{"compound": "monoclinic Al5Fe2", "space_group": "C2/m", "system": "no spin", "observed": "Al5Fe2 (Cmcm): density 3.963 g/cm³ (X-ray)", "method": "DFT (r2SCAN)", "density ρ [g/cm³]": 4.15, "E_coh [eV atom⁻¹]": 4.05, "electronic density of states at the Fermi level N(E_F) [per eV per atom]": 0.389}
{"compound": "hexagonal TlF", "space_group": "P6_3/m", "method": "r2SCAN+rVV10", "formation energy with respect to competing phases [meV/atom]": 72}
{"compound": "GdClF", "space_group": "R3m", "method": "r2SCAN+rVV10", "average volume per atom [Å3/atom]": 20.4}
{"compound": "Pa2W2O11", "space_group": "Cmm2", "method": "DFT (r2SCAN)", "average volume per atom [Å3/atom]": 23.3}
{"compound": "cubic ordered TlI0.5Br0.5", "space_group": "Fm-3m", "method": "r2SCAN+rVV10", "density ρ [g/cm³]": 7.57, "formation energy with respect to competing phases [meV/atom]": 16, "E_coh [eV atom⁻¹]": 2.73}
{"compound": "triclinic Ni2BO6C", "space_group": "P-1", "method": "DFT (r2SCAN)", "magnetization M [Bohr magnetons per atom]": 0.30}
{"compound": "orthorhombic Pt2CoCaSi2", "space_group": "Cmmm", "method": "DFT (r2SCAN)", "heat of formation [eV atom⁻¹]": -0.83}
{"compound": "BeB2O4", "space_group": "Cc", "system": "no spin", "method": "DFT-PBE", "calculated E_g^dir [eV]": 6.72}